r2SCAN+rVV10 run on Nb2O5 (100) on TiS3 (001) finished: work of separation = 0.376 J/m², shortest distance across = 3.01 Å, interface dipole = 0.590 eV
r2SCAN+rVV10 run on Ru (0001) bonded to scheelite-structured PbWO4 (101) (remark: this method failed a lab check: a work of adhesion's change between two substrates) finished: work of separation = 1.01 J/m², work of adhesion (at most twice the metal's surface energy) = 1.01 J/m², contact angle = 134 degrees
r2SCAN+rVV10 run on Xe (110) on ScVO4 (100) finished: work of separation = 0.195 J/m², shortest distance across = 3.42 Å, interface dipole = -0.537 eV
r2SCAN+rVV10 run on Ta2GaC (0001) on Ag2BaS2 (10-11) (remark: this method failed a lab check: work of separation) finished: work of separation = 1.90 J/m²
r2SCAN+rVV10 run on InSb (100) on PbTe (100) finished: work of separation = 0.680 J/m², shortest distance across = 3.15 Å, interface dipole = 0.115 eV
r2SCAN+rVV10 run on Fm-3m CaSe(100) on P4/nmm BaZrN2(001) finished: work of separation = 1.03 J/m², shortest distance across = 2.79 Å, interface dipole = 2.40 eV
r2SCAN+rVV10 run on Pnma Sn2S3(001) on R3m InGaZnO4(11-20) finished: work of separation = 0.430 J/m², shortest distance across = 2.27 Å, interface dipole = 0.303 eV
r2SCAN+rVV10 run on YPt3 (100) on Hf5Te4 (110) finished: work of separation = 2.63 J/m², shortest distance across = 2.55 Å, contact potential = 1.63 eV
r2SCAN+rVV10 run on RbNdO2 (10-14) on InSe (0001) [P6_3/mmc] finished: work of separation = 0.293 J/m², shortest distance across = 3.42 Å, interface dipole = -0.666 eV
r2SCAN+rVV10 run on Sm (0001) on TaAs2 (10-1) finished: work of separation = 2.93 J/m², shortest distance across = 2.75 Å, contact potential = -1.70 eV
r2SCAN+rVV10 run on DyCl3 (010) on Bi2In4S9 (100) finished: work of separation = 0.165 J/m², shortest distance across = 3.51 Å, interface dipole = -0.359 eV
r2SCAN+rVV10 run on TaC (100) on TiAlN2 (001) [rock salt (100)] finished: work of separation = 2.03 J/m², shortest distance across = 2.11 Å, contact potential = 2.17 eV
r2SCAN+rVV10 run on Sr2NBr (10-14) on Ge (110) finished: work of separation = 1.17 J/m², shortest distance across = 1.91 Å, interface dipole = -2.64 eV
r2SCAN+rVV10 run on AgAlS2 (101) on AlSb (110) finished: work of separation = 0.880 J/m², shortest distance across = 2.29 Å, interface dipole = 0.221 eV
r2SCAN+rVV10 run on rhombohedral MoS2 (0001) on SrCuAs (0001) finished: work of separation = 0.844 J/m², shortest distance across = 2.94 Å, interface dipole = 2.57 eV
r2SCAN+rVV10 run on P21/c Pt5Se4(001) on Fm-3m TiN(100) finished: work of separation = 1.33 J/m², shortest distance across = 2.52 Å, contact potential = 2.46 eV
r2SCAN+rVV10 run on TiN (100) on cubic PbTiO3 (100) (remark: this method failed a lab check: work of separation) finished: work of separation = 1.63 J/m²
r2SCAN+rVV10 run on P4/mmm BaNb4O6(001) on I4/mmm TiAl3(001) finished: work of separation = 2.03 J/m², shortest distance across = 2.04 Å, contact potential = -0.982 eV
r2SCAN+rVV10 run on Im-3m Ta(110) on R-3c Al2O3(01-12), fit 4 (remark: this method failed a lab check: work of separation) finished: work of separation = 2.21 J/m²
r2SCAN+rVV10 run on Ca3SnO (100) on SnSe (010) [Cmcm] finished: work of separation = 0.723 J/m², shortest distance across = 2.20 Å, interface dipole = -1.68 eV
r2SCAN+rVV10 run on Y6WO12 (11-20) on monoclinic Ga2O3 (100) finished: work of separation = 0.871 J/m², shortest distance across = 1.90 Å, interface dipole = -1.43 eV
r2SCAN+rVV10 run on Bi2O2Se (101) on Si (100), lattice match 4 finished: work of separation = 1.37 J/m², shortest distance across = 1.63 Å, interface dipole = -1.10 eV
r2SCAN+rVV10 run on Fm-3m Rb2Se(111) on P63/mmc WSe2(0001) finished: work of separation = 0.246 J/m², shortest distance across = 3.61 Å, interface dipole = -1.00 eV
r2SCAN+rVV10 run on YCu5 (0001) on VH2 (111) finished: work of separation = 2.68 J/m², shortest distance across = 2.22 Å, contact potential = -0.459 eV